DFT (r2SCAN) run on VRh8Pt2 (P-1) finished: plasma frequency = 4.30 eV, rms Fermi velocity = 2.81 ×10⁵ m/s, resistivity times mean free path = 8.25 ×10⁻¹⁶ Ω m², lowest plasma frequency = 4.07 eV, highest plasma frequency = 4.43 eV, resistivity times mean free path along best axis = 7.81 ×10⁻¹⁶ Ω m²
DFT (r2SCAN) run on F₅Pu₂ (C2/c, No. 15) finished: nearest neighbours (Pu–F) = 2.41 Å
DFT (r2SCAN) run on FNb₃O₇ (Cm, No. 8) finished: electron mass (at 4° from the normal to the ab plane) = 0.52 m_e, electron mass (at 4° from a) = 1.6 m_e, electron mass (along b) = 3.6 m_e
DFT (r2SCAN) run on AgCeNaS₃ (P2₁/m, No. 11) finished: distance to the next valence band = 0.01 eV
r²SCAN+U run on F₆NaPuTl (P3̄1c, No. 163) finished: sizes of spin moments (with spin-orbit coupling, Pu) = 3.36 μB, net spin moment (with spin-orbit coupling) = 3.86 μB per formula unit
DFT (r2SCAN) run on AgAlAu₆ (P4/mmm, No. 123) finished: states at the Fermi level per eV per atom of its element (Ag 4d) = 0.038, states at the Fermi level per eV per atom of its element (Au 5d) = 0.10, states at the Fermi level per eV per atom of its element (Al 3p) = 0.48
DFT (r2SCAN) run on LaNiAl2 (Cmcm) finished: volume = 19.8 Å³ per atom
DFT (r2SCAN) run on Ca₂N₄SrW (Pbca, No. 61) finished: mean Bader charge (Sr) = 1.52 e, mean Bader charge (Ca) = 1.50 e, mean Bader charge (W) = 2.25 e, mean Bader charge (N) = -1.69 e
DFT (r2SCAN) run on Br₂ClN₃Sr₆ (P3̄m1, No. 164) finished: electron mass (in the ab plane) = 0.55 m_e, electron mass (along c) = 0.61 m_e
DFT (r2SCAN) run on BaNi5Sb3 (Cmcm) finished: colour CIELAB (L*) = 77, colour CIELAB (a*) = 0.00, colour CIELAB (b*) = 18, colour CIELAB (C*) = 18
DFT (r2SCAN) run on Al₅Mn (P6₃22, No. 182) finished: net moment = 0.00 μB per atom
DFT (r2SCAN) run on IrLa₃Pt₂Zn₃ (P6̄2m, No. 189) finished: plasma frequency = 3.34 eV, rms Fermi velocity = 3.91 ×10⁵ m/s, resistivity times mean free path = 18.6 ×10⁻¹⁶ Ω m², lowest plasma frequency = 3.01 eV, highest plasma frequency = 3.92 eV, resistivity times mean free path along best axis = 13.8 ×10⁻¹⁶ Ω m²
r²SCAN+U shifted to the HSE06 gap run on Br₈CrLi₆ (I4/mmm, No. 139) finished: refractive index at long wavelengths = 1.79, electronic permittivity = 3.22, refractive index at 589 nm = 1.83, birefringence at long wavelengths = 0.020, birefringence at 589 nm = 0.015, onset of direct absorption at 1 per μm = 2.73 eV
r²SCAN+U run on CrF₈Mn₂Na (Cmmm, No. 65) finished: field gradient Vzz (Na) = -1.66 ×10²¹ V/m², field gradient's asymmetry (Na) = 0.81, quadrupole coupling size (Na) = 4.17 MHz, highest NQR line (Na) = 2.30 MHz, field gradient Vzz (Mn) = 1.97 ×10²¹ V/m², field gradient's asymmetry (Mn) = 0.80
DFT (r2SCAN) run on Ba2InAlO5 (Imma) finished: gap slope with pressure = 37.6 meV/GPa, calculated gap slope with log volume = -4.22 eV, calculated least direct gap slope with log volume = -4.22 eV, hydrostatic bulk modulus = 112 GPa
r²SCAN+rVV10 run on Ga₂InTe₄ (I4̄2m, No. 121) finished: colour CIELAB (L*) = 64, colour CIELAB (a*) = -3, colour CIELAB (b*) = -7, colour CIELAB (C*) = 8